Calculated properties

We ran r2SCAN+rVV10 on a F atom occupying an O lattice site (F_O) (next to 2 Ni and 1 Te) in Ni1 O4 Te1 in P2₁/c (1-in-24 replacement) and found that its net spin moment of the cell is 0.945 μB and its largest spin moment on one atom is 1.692 μB.

We ran DFT-PBEsol on I substituting for Te (next to 1 Ag, 1 In and 2 Mn) in AgMnInTe3 in P1 (1 in 18) (remark: doubtful: the moment doesn't fit the electron count, so bands are partly filled on this k-mesh) and found that its net spin moment of the cell is 0.703 μB and its largest spin moment on one atom is 4.167 μB.